Calculated properties

a-In-Ga-O (cation ratio In:Ga = 1:1), nearest metal to an H on metal at an O vacancy holding one H (charge +1) | HSE06 on r2SCAN geometries (remark: such values missed their lab check; a learned potential made the glass; some sites include a lasting rearrangement of the glass) | magnitude of the ⁷¹Ga quadrupole coupling constant C_Q, averaged over 8 sites where the metal is Ga 16.5 MHz | absolute ⁷¹Ga C_Q (lowest of 8 sites where that metal is Ga) 7.4 MHz | ⁷¹Ga QCC magnitude (C_Q), max. of 8 sites where the metal is Ga 26.8 MHz | std. dev. (1σ) of abs(C_Q) for ⁷¹Ga over 8 sites where the atom is Ga 6.2 MHz | size of the quadrupole coupling C_Q of ⁷¹Ga (mean over the 4 sites where it's bonded to 3 O and 1 H) 17.2 MHz | size of the quadrupole coupling C_Q of ⁷¹Ga (mean over the 4 sites where it's bonded to 4 O and 1 H) 15.8 MHz